Computed values

r²SCAN on r²SCAN+rVV10 geometries run on Si(100)-(2×1), with one OH and one H on each dimer, and every OH on the same side of the row, surface Si atom (bonded to H and 2 Si, and to C of the adsorbate; 1.4 Å below the adsorbate-free surface's top heavy atom) beside reacted CO (inserted into a surface Si-Si bond), coverage 0.85 per nm² (remark: other products may be lower) finished: ground-state QTAIM charge of Si = 1.19 e, Si Bader charge (core-hole state, incl. hole charge) = -0.10 e
HSE06-D3(BJ)//r²SCAN+rVV10 run on F-covered amorphous HfO2 (6.7 F atoms/nm²), reaction Hf(hfac)4* → Hf vacancy + Hf(hfac)4(g) at a top Hf atom (originally bonded to 5 F and 1 O), 1.19 nm² cell (remark: not checked against measurements; a state may be metastable; crowded by its periodic images; one patch of a glass that a learned potential made; the surface is metastable, as it has a lower form) finished: energy change on desorption of the etch product = 2.41 eV